Computed values

Q: What does DFT (r2SCAN) give for Mn4Pd5Au [C2/m]?
A: The plasma energy is 3.21 eV, the √⟨v_F²⟩ is 5.74 ×10⁵ m/s, the λ × ρ_0 is 29.9 ×10⁻¹⁶ Ω m², the lowest plasma frequency ω_p is 2.70 eV, the ω_p,max is 3.81 eV and the resistivity scaling figure of merit ρλ for the best axis is 23.9 ×10⁻¹⁶ Ω m².

Task: estimate the DFT (r2SCAN) result for Al3Ag4MgSr2 [P-4m2, #115].
Answer: plasma energy 5.09 eV, √⟨v_F²⟩ 6.33 ×10⁵ m/s, λ × ρ_0 12.9 ×10⁻¹⁶ Ω m², lowest plasma frequency ω_p 4.61 eV, ω_p,max 5.32 eV and resistivity scaling figure of merit ρλ for the best axis 11.3 ×10⁻¹⁶ Ω m²

Q: What does DFT (r2SCAN) give for Al2GaCuSc4 [R-3m, #166]?
A: The plasma energy is 3.17 eV, the √⟨v_F²⟩ is 3.13 ×10⁵ m/s, the λ × ρ_0 is 18.1 ×10⁻¹⁶ Ω m², the lowest plasma frequency ω_p is 3.11 eV, the ω_p,max is 3.29 eV and the resistivity scaling figure of merit ρλ for the best axis is 17.0 ×10⁻¹⁶ Ω m².

Q: What does DFT (r2SCAN) give for Zn3AgLa [Cmcm, #63]?
A: The plasma energy is 3.95 eV, the √⟨v_F²⟩ is 3.93 ×10⁵ m/s, the λ × ρ_0 is 14.1 ×10⁻¹⁶ Ω m², the lowest plasma frequency ω_p is 3.33 eV, the ω_p,max is 4.50 eV and the resistivity scaling figure of merit ρλ for the best axis is 10.4 ×10⁻¹⁶ Ω m².

Q: What does DFT (r2SCAN) give for Ca2Pd4CuAs3 [P-4m2]?
A: The plasma energy is 4.00 eV, the √⟨v_F²⟩ is 4.92 ×10⁵ m/s, the λ × ρ_0 is 15.7 ×10⁻¹⁶ Ω m², the lowest plasma frequency ω_p is 3.16 eV, the ω_p,max is 4.36 eV and the resistivity scaling figure of merit ρλ for the best axis is 13.4 ×10⁻¹⁶ Ω m².

Task: estimate the DFT (r2SCAN) result for SrNi2Ge2 [I4/mmm].
Answer: plasma energy 5.05 eV, √⟨v_F²⟩ 5.41 ×10⁵ m/s, λ × ρ_0 10.9 ×10⁻¹⁶ Ω m², lowest plasma frequency ω_p 4.56 eV, ω_p,max 5.28 eV and resistivity scaling figure of merit ρλ for the best axis 9.46 ×10⁻¹⁶ Ω m²

Task: estimate the DFT (r2SCAN) result for Al5AuIrLa [Imm2, #44].
Answer: plasma energy 4.65 eV, √⟨v_F²⟩ 7.36 ×10⁵ m/s, λ × ρ_0 17.5 ×10⁻¹⁶ Ω m², lowest plasma frequency ω_p 4.19 eV, ω_p,max 4.87 eV and resistivity scaling figure of merit ρλ for the best axis 15.1 ×10⁻¹⁶ Ω m²

Q: What does DFT (r2SCAN) give for AuRh2Ta2 [P4/mbm, #127]?
A: The plasma energy is 3.83 eV, the √⟨v_F²⟩ is 3.60 ×10⁵ m/s, the λ × ρ_0 is 13.2 ×10⁻¹⁶ Ω m², the lowest plasma frequency ω_p is 3.65 eV, the ω_p,max is 4.18 eV and the resistivity scaling figure of merit ρλ for the best axis is 10.3 ×10⁻¹⁶ Ω m².

Task: estimate the r²SCAN+rVV10 result for Ru2TaTe6 [C2/m, #12].
Answer: plasma energy 1.73 eV, √⟨v_F²⟩ 2.18 ×10⁵ m/s, λ × ρ_0 39.4 ×10⁻¹⁶ Ω m², lowest plasma frequency ω_p 1.04 eV, ω_p,max 2.34 eV and resistivity scaling figure of merit ρλ for the best axis 23.2 ×10⁻¹⁶ Ω m²

Task: estimate the DFT (r2SCAN) result for SnCu5 [F-43m, #216].
Answer: plasma energy 6.93 eV, √⟨v_F²⟩ 7.76 ×10⁵ m/s and λ × ρ_0 8.59 ×10⁻¹⁶ Ω m²

Q: What does DFT (r2SCAN) give for In4RhCa [Cmcm, #63]?
A: The plasma energy is 4.65 eV, the √⟨v_F²⟩ is 6.81 ×10⁵ m/s, the λ × ρ_0 is 16.3 ×10⁻¹⁶ Ω m², the lowest plasma frequency ω_p is 4.01 eV, the ω_p,max is 5.65 eV and the resistivity scaling figure of merit ρλ for the best axis is 11.1 ×10⁻¹⁶ Ω m².

Task: estimate the DFT (r2SCAN) result for In3Ta4Zr2C3 [C2/c, #15].
Answer: plasma energy 3.03 eV, √⟨v_F²⟩ 4.52 ×10⁵ m/s, λ × ρ_0 26.0 ×10⁻¹⁶ Ω m², lowest plasma frequency ω_p 2.17 eV, ω_p,max 3.44 eV and resistivity scaling figure of merit ρλ for the best axis 20.8 ×10⁻¹⁶ Ω m²

Task: estimate the r²SCAN+rVV10 result for CsIr2Sb2 [I4/mmm].
Answer: plasma energy 3.13 eV, √⟨v_F²⟩ 6.00 ×10⁵ m/s, λ × ρ_0 30.6 ×10⁻¹⁶ Ω m², lowest plasma frequency ω_p 1.76 eV, ω_p,max 3.62 eV and resistivity scaling figure of merit ρλ for the best axis 22.7 ×10⁻¹⁶ Ω m²

Task: estimate the DFT (r2SCAN) result for InPdZrSc [P4mm, #99].
Answer: plasma energy 3.97 eV, √⟨v_F²⟩ 4.18 ×10⁵ m/s, λ × ρ_0 13.7 ×10⁻¹⁶ Ω m², lowest plasma frequency ω_p 3.88 eV, ω_p,max 4.15 eV and resistivity scaling figure of merit ρλ for the best axis 13.6 ×10⁻¹⁶ Ω m²

Task: estimate the DFT (r2SCAN) result for Ga8Pt2Ni3 [Cmmm, #65].
Answer: plasma energy 5.63 eV, √⟨v_F²⟩ 6.96 ×10⁵ m/s, λ × ρ_0 11.8 ×10⁻¹⁶ Ω m², lowest plasma frequency ω_p 5.10 eV, ω_p,max 5.93 eV and resistivity scaling figure of merit ρλ for the best axis 10.4 ×10⁻¹⁶ Ω m²

Task: estimate the DFT (r2SCAN) result for Ni8MnZr3 [R3m, #160].
Answer: plasma energy 2.52 eV, √⟨v_F²⟩ 2.40 ×10⁵ m/s, λ × ρ_0 20.5 ×10⁻¹⁶ Ω m², lowest plasma frequency ω_p 2.17 eV, ω_p,max 2.68 eV and resistivity scaling figure of merit ρλ for the best axis 18.0 ×10⁻¹⁶ Ω m²

Task: estimate the DFT (r2SCAN) result for Rh3NiSr2As4 [P-4m2, #115].
Answer: plasma energy 4.18 eV, √⟨v_F²⟩ 4.47 ×10⁵ m/s, λ × ρ_0 13.4 ×10⁻¹⁶ Ω m², lowest plasma frequency ω_p 2.62 eV, ω_p,max 4.77 eV and resistivity scaling figure of merit ρλ for the best axis 10.2 ×10⁻¹⁶ Ω m²

Task: estimate the DFT (r2SCAN) result for Zr2AuN [Cmcm].
Answer: plasma energy 3.21 eV, √⟨v_F²⟩ 5.02 ×10⁵ m/s, λ × ρ_0 25.0 ×10⁻¹⁶ Ω m², lowest plasma frequency ω_p 2.59 eV, ω_p,max 3.83 eV and resistivity scaling figure of merit ρλ for the best axis 18.3 ×10⁻¹⁶ Ω m²

Task: estimate the DFT (r2SCAN) result for LaPdAgSn2 [I-4m2].
Answer: plasma energy 5.19 eV, √⟨v_F²⟩ 8.09 ×10⁵ m/s, λ × ρ_0 15.3 ×10⁻¹⁶ Ω m², lowest plasma frequency ω_p 4.61 eV, ω_p,max 6.19 eV and resistivity scaling figure of merit ρλ for the best axis 11.0 ×10⁻¹⁶ Ω m²

Q: What does DFT (r2SCAN) give for GaCaSr2 [P4/mmm, #123]?
A: The plasma energy is 3.29 eV, the √⟨v_F²⟩ is 4.48 ×10⁵ m/s, the λ × ρ_0 is 23.0 ×10⁻¹⁶ Ω m², the lowest plasma frequency ω_p is 3.17 eV, the ω_p,max is 3.53 eV and the resistivity scaling figure of merit ρλ for the best axis is 20.1 ×10⁻¹⁶ Ω m².

Task: estimate the DFT (r2SCAN) result for CuCaSrGeSi2 [Fmmm, #69].
Answer: plasma energy 1.98 eV, √⟨v_F²⟩ 5.17 ×10⁵ m/s, λ × ρ_0 66.2 ×10⁻¹⁶ Ω m², lowest plasma frequency ω_p 1.49 eV, ω_p,max 2.20 eV and resistivity scaling figure of merit ρλ for the best axis 52.5 ×10⁻¹⁶ Ω m²

Q: What does DFT (r2SCAN) give for SnZnNi2 [Fm-3m, #225]?
A: The plasma energy is 7.10 eV, the √⟨v_F²⟩ is 7.86 ×10⁵ m/s and the λ × ρ_0 is 7.73 ×10⁻¹⁶ Ω m².

Task: estimate the DFT (r2SCAN) result for Sc2HfNi [Cmcm].
Answer: plasma energy 2.52 eV, √⟨v_F²⟩ 2.15 ×10⁵ m/s, λ × ρ_0 17.8 ×10⁻¹⁶ Ω m², lowest plasma frequency ω_p 1.94 eV, ω_p,max 3.29 eV and resistivity scaling figure of merit ρλ for the best axis 11.9 ×10⁻¹⁶ Ω m²

Q: What does DFT (r2SCAN) give for CuAu2Ge [P4/mmm, #123]?
A: The plasma energy is 6.86 eV, the √⟨v_F²⟩ is 10.2 ×10⁵ m/s, the λ × ρ_0 is 10.9 ×10⁻¹⁶ Ω m², the lowest plasma frequency ω_p is 6.77 eV, the ω_p,max is 7.04 eV and the resistivity scaling figure of merit ρλ for the best axis is 9.83 ×10⁻¹⁶ Ω m².